Simulation summary

Calculations on the (10-10) face of InSc2 (P6_3/mmc, #194) (17.3-Å-thick slab) with DFT-LDA yield a computed band gap of 0.00 eV.
Calculations on BiSr3NaO6 (R-3c, #167) with B3LYP yield a computed band gap of 3.57 eV.
With r2SCAN meta-GGA, we obtain for NbTiCN (R3m, #160) a computed band gap of 0.00 eV.
With PBE0@PBE, we obtain for the (010) face of BaNCSCl (P2_1/m, #11) (6.9-Å-thick slab) a computed band gap of 5.69 eV.
With GGA-PBEsol, we obtain for the (110) face of GaScAlN3 (I4mm, #107) (6.5-Å-thick slab) a computed band gap of 1.52 eV.
Calculations on Ga3Ca2SrGe3H3 (R3, #146) with HSE06@PBE yield a computed band gap of 0.94 eV.
Calculations on GeSb2Se2Te2 (Cm, #8) with r²SCAN+rVV10 yield a computed band gap of 0.22 eV.
With RPBE, we obtain for the (11-20) face of In2PSb (P3m1, #156) (8.7-Å-thick slab) a computed band gap of 1.21 eV.
Calculations on beta-hafnium nitride iodide with LDA (VWN) yield a computed band gap of 0.79 eV.
Calculations on the (110) surface of MnNi2Al (Fm-3m) (4.0 Å film) with DFT-LDA yield a computed band gap of 0.00 eV.
With GGA-PBE, we obtain for the (10-10) surface of HfZr (R-3m) (5.5 Å film) a computed band gap of 0.00 eV.
Calculations on zinc-blende AlP (F-43m) with LAK yield a computed band gap of 2.40 eV. Experimentally, AlP (F-43m) has a band gap of 2.45 eV (zincblende, 298 K, indirect).